Compound & Symmetry & System & Method & Remark & Result \\
\hline
beta-carborundum & - & Y incorporated on the C sublattice, charge +3, Y relaxed off the site, no free-carrier scattering, 1e20 defects/cm³ & HSE06 (partly with r2SCAN force constants) + T-matrix and Boltzmann transport & the same calculation in r2SCAN missed its lab check on dopants that give free carriers; the defect's scattering is probably a little low; from a small supercell, whose images affect the defect strongly & average inverse phonon lifetime due to defects at 2 THz 13 ns⁻¹; average inverse phonon lifetime due to defects at 3 THz 140 ns⁻¹; average inverse phonon lifetime due to defects at 4 THz 48 ns⁻¹; average inverse phonon lifetime due to defects at 6 THz 140 ns⁻¹; average inverse phonon lifetime due to defects at 8 THz 230 ns⁻¹; average inverse phonon lifetime due to defects at 12 THz 190 ns⁻¹ \\
zinc blende GeSi & F-43m & Ni incorporated on the Si sublattice, ordered model, neutral, 1e20 defects/cm³ & PBEsol (partly with r2SCAN force constants) + T-matrix and Boltzmann transport & the same calculation in r2SCAN missed its lab check; rough, as its electronic state depends on the k-points; the real, disordered material conducts heat much less well; the force constants are rough; sensitive to a small gap between the defect's levels & average inverse phonon lifetime due to defects at 0.5 THz 1.5 ns⁻¹; average inverse phonon lifetime due to defects at 1 THz 400 ns⁻¹; average inverse phonon lifetime due to defects at 1.5 THz 210 ns⁻¹; average inverse phonon lifetime due to defects at 2 THz 55 ns⁻¹; average inverse phonon lifetime due to defects at 3 THz 96 ns⁻¹; average inverse phonon lifetime due to defects at 4 THz 89 ns⁻¹ \\